PtAsN (space group P213)
functional: r2SCAN0
theoretical band gap: 2.24 eV